* beryllium-doped 4H-SiC (P6_3mc) with [Be_Si] = 7.6×10²⁰ cm⁻³ (1.56% of that sublattice), charge-neutral periodic doping, hexagonal site bonded to 4 carbon atoms, cell fixed to the undoped r2SCAN lattice, dopant site symmetry 3m, no spin-orbit interaction: TASK on r2SCAN geometries (remark: not checked against measurements; another form is close in energy, and other methods may prefer it; its carriers are neither clearly free nor bound; the valence band edge is ill-defined) computed mean energy of the in-gap dopant band (minority spin, VBM = 0) 0.23 eV, computed lower edge of the minority-spin impurity band in the gap relative to the VBM 0.14 eV, computed top of the minority-spin in-gap impurity band relative to the VBM 0.34 eV, minority-spin (↓) in-gap IB filling 0.0 %, dopant (Be) contribution to the spin-minority defect band in the gap 6 %, fraction of the minority-spin in-gap impurity band localized on the nearest neighbors of Be 34 %
* carbon-doped c-BN (F-43m) (C on 1.56% of B sites, 1.3×10²¹ C atoms per cm³), neutral impurities periodically arranged on sites of 3m symmetry, undoped crystal's r2SCAN cell dimensions, no spin-orbit interaction: LAK on r2SCAN geometries (remark: not checked against measurements) computed mean energy of the in-gap dopant band (minority spin, VBM = 0) 0.11 eV, computed lower edge of the minority-spin impurity band in the gap relative to the VBM -0.12 eV, computed top of the minority-spin in-gap impurity band relative to the VBM 0.38 eV, minority-spin (↓) in-gap IB filling 100 %, dopant (C) contribution to the spin-minority defect band in the gap 4 %, fraction of the minority-spin in-gap impurity band localized on the nearest neighbors of C 40 %